Calculated properties

r2SCAN+D3(BJ)-ATM run on tetragonal MgKRbGeO4 (space group I-4, No. 82) finished: mean atomic volume = 16.0 Å3/atom
TPSS run on L12 CoNi3 (space group Pm-3m, No. 221) finished: mean atomic volume = 10.5 Å3/atom
DFT-r2SCAN run on monoclinic Hg5S2SeTe2 (space group C2/m, No. 12) finished: theoretical density = 9.426 g/cm³, ⟨dNN⟩ = 2.742 angstrom, lattice constant a = 13.72 angstrom, b = 4.112 angstrom, c lattice constant = 10.11 angstrom, conventional-cell β = 120.0 °
DFT (LDA) run on tetragonal Mg5SrN2Sb2 (space group I4/mmm, No. 139) finished: E_form = -0.80 eV atom⁻¹
DFT-r2SCAN run on monoclinic TaLi2NaSSe3 (space group Cm, No. 8) finished: mean atomic volume = 34.1 Å3/atom
DFT-r2SCAN run on orthorhombic Cd3STe2 (space group Cmc21, No. 36) finished: theoretical lowest direct bandgap = 1.304 eV
rSCAN run on rhombohedral Zn3Ca2Se5 (space group R3m, No. 160) finished: theoretical energy gap = 1.84 eV
MGGAC run on trigonal Pt2SnSe6 (space group P-3m1, No. 164), at 8 GPa finished: N(E) within ~0.2 eV of EF = 0.094 states/eV per atom
DFT-r2SCAN run on rhombohedral OsNaF6 (space group R-3m, No. 166) finished: mean atomic volume = 13.5 Å3/atom
GFN1-xTB (tight binding) run on rhombohedral Al4BP5 (space group R3m, No. 160) finished: lowest q = 0 optical phonon frequency ν_opt (minus sign if imaginary) = 67.08 cm⁻¹
B3LYP run on ilmenite-type TiNiO3 (remark: not the ground state) finished: lowest q = 0 optical phonon frequency ν_opt (minus sign if imaginary) = 182.4 cm⁻¹
vdW-DF3-opt2 run on rhombohedral Al2CaS4 (space group R-3m, No. 166) finished: lowest q = 0 optical phonon frequency ν_opt (minus sign if imaginary) = 56.14 cm⁻¹